First-principles data

Crystal; System; Theory; Remark; Result
amorphous HfO2 surface bearing 6.7 OH groups per nm²; "bis(cyclopentadienyl)dimethylhafnium adsorbed on a full inhibitor layer of trimethoxy(propyl)silane (bound by Si(nPr)(OMe)3 + H* → SiC5H13O2* + CH4O; 2.5 per nm²), less one molecule per cell,, supercell area 1.19 nm², p_gas = 10 Pa"; transition-state theory on r2SCAN+rVV10; "not checked against measurements; one patch of a glass that a learned potential made; with estimated vibrations"; log10 of the equilibrium site occupancy (fraction of sites) by the intact molecule at 250 °C, neglecting reactions -4.8
conversion of surface-bound RuF5 and BH2 into surface-bound RuF4 and BH2F on Ru(0001); -; rev-vdW-DF2; "this method missed its lab check; further bonds break past the saddle"; reaction barrier referenced to the separately adsorbed reactants 0.40 eV
surface reaction SiH2Cl2_ads → SiH2Cl_ads + Cl_ads on NiSi(111), Ni/Si termination; -; RPBE//rev-vdW-DF2; "the saddle is mainly another motion than the bond's breaking; further bonds break past the saddle; the reactant is unbound in this method, so this means little"; E_TS − E_IS, with the adsorbed reactant as initial state 0.51 eV
non-crystalline InGaZnO4 formed by cooling at 270 kelvin per picosecond; "O atom (bonded to 1 Ga and 3 Zn; to 1 Ga and 2 Zn without the defect; 3.19 Å from the defect) at an O vacancy holding one H (charge +1; as H on metal; the missing O was bonded to 1 In and 2 Zn; nearest metals Zn at 1.8 Å, In at 2.2 Å, Zn at 2.3 Å, In at 2.8 Å and Ga at 3.1 Å)"; HSE06 on r2SCAN geometries; "such values missed their lab check; a learned potential made the glass; includes a lasting rearrangement of the glass"; oxygen-17 quadrupolar coupling C_Q -3.91 MHz